Simulation summary

| Crystal | Symmetry | System | Functional | Result |
|---|---|---|---|---|
| Ca2FeCo3Si2P2 | C2, No. 5 | -1.2% biaxial strain in the (001) plane | PET-MAD-S 1.6 (machine-learned potential) | minimum optical phonon frequency ω_min at the Γ point (imaginary modes negative) 167.4 cm-1 |
| W3MoRu2 | Cmmm, No. 65 | - | r²SCAN | minimum optical phonon frequency ω_min at the Γ point (imaginary modes negative) -49.10 cm-1 |
| ZnAl2SnBi4 | I-42m, No. 121 | - | PBEsol | minimum optical phonon frequency ω_min at the Γ point (imaginary modes negative) 31.01 cm-1 |
| CaYSeS | R3m, No. 160 | - | optB88-vdW | minimum optical phonon frequency ω_min at the Γ point (imaginary modes negative) 152.1 cm-1 |
| YScN2 | Cmmm, No. 65 | - | PET-OMAD-S (machine-learned potential) | minimum optical phonon frequency ω_min at the Γ point (imaginary modes negative) 73.22 cm-1 |
| PbCdSSe | P63mc, No. 186 | on the lattice of HgCdSSe | BEEF-vdW | minimum optical phonon frequency ω_min at the Γ point (imaginary modes negative) -30.33 cm-1 |
| Ag2BiSbSe4 | P2/m, No. 10 | - | PBEsol | minimum optical phonon frequency ω_min at the Γ point (imaginary modes negative) 31.18 cm-1 |
| CsLaTl2I6 | R3, No. 146 | on the lattice of RbLaTl2I6 | HSE06 | minimum optical phonon frequency ω_min at the Γ point (imaginary modes negative) 20.74 cm-1 |
| LiCa4B3N6 | Im-3m | - | PBEsol | minimum optical phonon frequency ω_min at the Γ point (imaginary modes negative) 138.8 cm-1; direction-averaged lattice contribution to the thermal conductivity at 300 K 4.547 W m-1 K-1; orientation-averaged phonon thermal conductivity at 300 K for isotopically pure material 4.593 W m-1 K-1 |
| PbCaF4 | P4/mmm, No. 123 | - | PET-MAD-S 1.6+D3(BJ) (machine-learned potential) | minimum optical phonon frequency ω_min at the Γ point (imaginary modes negative) 101.2 cm-1; direction-averaged lattice contribution to the thermal conductivity at 300 K 2.700 W m-1 K-1; κ_L perpendicular to c at 300 K 2.956 W m-1 K-1; lattice thermal conductivity in the c direction at 300 K 2.188 W m-1 K-1; orientation-averaged phonon thermal conductivity at 300 K for isotopically pure material 2.703 W m-1 K-1 |
| matlockite-type BaFCl | - | +3.6% shear strain between [001] and [110] | HSE06 | minimum optical phonon frequency ω_min at the Γ point (imaginary modes negative) 79.30 cm-1 |
| Ca3VO4 | P2/c, No. 13 | - | PBEsol | minimum optical phonon frequency ω_min at the Γ point (imaginary modes negative) 168.1 cm-1 |